Simulation summary

Calculations on PuLi2Cs3Cl9 (P-3m1) with r2SCAN+U yield a ΔHf of -2.2 eV/atom.
Calculations on CaNpP2O8 (C2) with r2SCAN+U yield a ΔHf of -3.1 eV/atom.
With r2SCAN meta-GGA, we obtain for IrRh4Fe5 (P4/mmm) a ΔHf of -0.2 eV/atom.
Calculations on Fe2SbTe3 (Pm) with r2SCAN meta-GGA yield a ΔHf of 0.0 eV/atom.